At the r²SCAN, harmonic level, trigonal LuCuSe2 (space group P3m1, #156) shows a lowest zone-center optical phonon frequency from r2SCAN (imaginary modes shown as negative) of 74 cm⁻¹, a highest Γ-point phonon frequency without LO-TO splitting (r2SCAN) of 215 cm⁻¹, a softest cell-doubling zone-boundary phonon in r2SCAN (imaginary frequencies given as negative) of 30 cm⁻¹, a softest unstable phonon frequency calculated with the r2SCAN functional (negative, or 0 if there is none) of 0 cm⁻¹, an upper limit of the r2SCAN phonon spectrum of 230 cm⁻¹ and an average phonon frequency ⟨ω⟩ calculated with r2SCAN of 130 cm⁻¹.